Ga2Al3O8 in C2/m (+2% biaxial strain in the (010) plane) was studied in r²SCAN, where its theoretical band gap equals 0.00 eV.
Within PBEsol+D3, Zn2SeCl2 in P-3m1 is found to have a lowest optical phonon at the zone centre (negative if imaginary) of 76.04 cm⁻¹.
Within GFN1-xTB (tight binding), corundum-type Ga2O3 (-2.4% biaxial strain in the (10-10) plane) is found to have an energy relative to the unstrained cell of 7.620 meV/atom and a mean in-plane stress, positive in tension of -5.005 GPa.
ordered MgGe0.5Si0.5N2 in I-4 was studied in MACE-MPA-0+D3(BJ) (machine-learned potential), where its elastic constant C44 equals 163.9 GPa, its Poisson's ratio (Hill average) equals 0.268, its longitudinal speed of sound in a polycrystal equals 8.672 km/s, its transverse speed of sound in a polycrystal equals 4.882 km/s and its elastic Debye temperature equals 723.2 K.